Simulation summary

With DFT (PBEsol), we obtain for Pb₂AlTaO₆ in No. 225 a lowest optical-branch frequency at the BZ center (negative for an imaginary mode) of 23.22 cm-1, an ε_∞ (isotropic average) of 6.582, an isotropically averaged refractive index n(λ → ∞) of 2.566 and a double refraction (n_e − n_o) of 0.000. With PET-OMAD-S (machine-learned potential), we obtain for MgCdSn2P4 in I-4 a transverse sound velocity v_t of the polycrystalline aggregate of 2.606 km s⁻¹ and a Debye characteristic temperature from elastic data of 296.5 K. With PET-OMat-S (machine-learned potential), we obtain for TaMoPd₁₀ in No. 12 a lowest optical-branch frequency at the BZ center (negative for an imaginary mode) of 69.49 cm-1. Calculations on WPt₄ in No. 87 with HSE03 yield a computed band gap of 0.00 eV. With PBE0, we obtain for Ba2TlTaO6 in Fm-3m a cell volume per atom of 14.9 Å^3/atom. Calculations on Ti₂CuAl₈ in No. 123 with DFT (PBEsol) (remark: without LO-TO splitting) yield an ω_max(Γ) of 353 cm-1. With TM, we obtain for In₄AlAs₃Sb₂ in No. 160 (-0.75% biaxial strain in the (0001) plane) a D(E) averaged from about 0.2 eV below to about 0.2 eV above E_F of 0.035 states/eV per atom. With DFT (PBEsol), we obtain for AgCuSn in No. 187 a D(E) averaged from about 0.2 eV below to about 0.2 eV above E_F of 0.278 states/eV per atom, a mean Fermi velocity ⟨v_F⟩ of 9.538 10⁵ m/s, an elastic constant C11 of 131.3 GPa, an elastic constant C12 of 112.0 GPa, an elastic constant C13 of 60.81 GPa and an elastic constant C33 of 120.6 GPa.